| crystal | symmetry | case | measured | functional | remark | result |
|---|---|---|---|---|---|---|
| NiCdF6 | R-3 | Zn substituting for Cd, 1 in 4 | - | DFT (r2SCAN) | - | lowest photon energy hν with α ≥ 10 μm⁻¹ 2.232 eV; n at 193 nm 0.654; k at 193 nm 0.605 |
| Y2CBr2 | R-3m | sheet, 2 layers | - | r2SCAN+D3(BJ)-ATM | - | electron affinity 4.7 eV |
| tetragonal BeSiSb2 | I-42d, tetragonal | - | - | DFT-PBEsol | - | Debye temperature from elastic constants 333.1 K |
| Hf4C2AsS | P-6m2 | (11-20) surface, 8.4 Å film | - | DFT-PBEsol | - | work function Φ 3.7 eV |
| orthorhombic Co2Pd2Ni3 (100) | Imm2, orthorhombic | film 6.4 angstroms in thickness | - | DFT-PBEsol | - | work function Φ 4.6 eV |
| monoclinic In6P4SbAs | Pm, monoclinic | - | - | DFT (r2SCAN) | - | formation energy per atom -0.3 eV atom⁻¹ |
| trigonal SrBi2O6 | P-31m, trigonal | Co on the Bi site (Co(Bi)), 1 out of 6 | - | DFT (r2SCAN) | - | substitution energy E_sub 1.0 eV |
| CsCl-type LuCd | Pm-3m | - | - | DFT-PBEsol | - | formation energy per atom -0.3 eV atom⁻¹ |
| Ti3GaN2 | P63/mmc | O substituting for N, 1 in 16 | - | DFT-PBEsol | - | substitution energy E_sub -1.2 eV |
| tetragonal CdZnO2 | I-42d, tetragonal | neutral Zn vacancy defect (v(Zn)), 32-atom cell, μi = μi(pure element) | - | DFT (r2SCAN) | - | energy of formation 6.4 eV |
| rhombohedral MgCdSeTe (11-20) | R3m, rhombohedral | film 8.8 angstroms in thickness | - | r2SCAN+D3(BJ)-ATM | doubtful: it includes the strain energy of another functional's geometry | surface energy per unit area 0.4 J m⁻² |
| tetragonal HfNb4N5 (100) | I4/m, tetragonal | film 7.0 angstroms in thickness | - | DFT (r2SCAN) | - | density of electronic states g(E) within roughly 0.2 eV on either side of the Fermi level 0.400 states/eV per atom |
| rhombohedral VCoSi | R-3m, rhombohedral | Mn on the Co site (Mn(Co)) (next to 2 Si and 6 V), Mn doping level: 12.5% | - | DFT (r2SCAN) | doubtful: the moment doesn't fit the electron count, so bands are partly filled on this k-mesh | net magnetic moment of the simulation cell (spin only) 1.225 μB; max. atomic spin moment ms 0.451 μB |
| orthorhombic WIrRh2 | Amm2, orthorhombic | neutral Rh vacancy defect (v(Rh)) (site 3 of 3), 32-site supercell | - | DFT-PBEsol | - | density of electronic states g(E) within roughly 0.4 eV on either side of the Fermi level 0.630 states/eV per atom |
| Zn7S6Se | R3m | neutral Zn vacancy (site 2 of 7), 42-atom cell, from the pure elements | - | DFT (r2SCAN) | - | energy of formation 4.4 eV |
| Heusler TiCo2Ge | - | - | a = 5.82 Å (298 K) | DFT-PBEsol | - | unit cell dimension a 5.765 Å; calculated density 8.261 g cm⁻³; average nearest-neighbor distance ⟨dNN⟩ 2.497 Å; separation of the closest pair of atoms 2.497 Å |